Calculated properties

compound & space group & theory & bulk modulus B_0 [GPa] \\
\hline
YThN2 & P4/mmm & r2SCAN meta-GGA & 178 \\
Ba2ScPaO6 & Fm-3m & r2SCAN meta-GGA & 139 \\
P4O9 & R-3c & r2SCAN+rVV10 & 22 \\
BaCrN2 & Cmce & r2SCAN meta-GGA & 89 \\
Mg2Ir5BeB2 & P4/mbm & r2SCAN meta-GGA & 239 \\
Rh2NbGa & I4/mmm & r2SCAN+rVV10 & 238 \\
Sc3Au2In3 & P-62m & r2SCAN meta-GGA & 90 \\
Mg7In8MoF40 & P-1 & r2SCAN meta-GGA & 83 \\
CuGeAsS & Pmn21 & r2SCAN meta-GGA & 76 \\
HfIrCu & Cmcm & r2SCAN meta-GGA & 196 \\
Sr4Ir6O19 & I23 & DFT (PBEsol) & 114 \\
CaB2C2 & I4/mcm & r2SCAN meta-GGA & 142 \\